glassy InGaZnO4, O atom (bonded to 1 In, 1 Ga and 2 Zn; 3.17 Å from the defect) at interstitial H (charge -1; as H on metal; nearest metals Zn at 1.6 Å, In at 2.1 Å, Zn at 2.8 Å, In at 3.0 Å and Ga at 3.3 Å)
functional: HSE06 on r2SCAN geometries
remark: such values missed their lab check; a learned potential made the glass; usually not the lowest form at this charge
nuclear quadrupole coupling constant C_Q of ¹⁷O: 3.74 MHz